HfNi3 (Pm-3m) was studied in GGA-PBEsol, where its N(E) within ~0.2 eV of EF equals 0.547 states/eV per atom, its average electron speed at the Fermi level equals 1.430 10⁵ m/s, its G_VRH equals 86.78 GPa, its Young's modulus (Voigt–Reuss–Hill average) equals 227.6 GPa, its elastic tensor component C11 equals 292.6 GPa and its elastic tensor component C12 equals 155.1 GPa.
Within DFT-LDA, ThSi2-type yttrium disilicide (I4_1/amd) (uniaxial [100] strain of +3%) is found to have a N(E) within ~0.2 eV of EF of 0.469 states/eV per atom.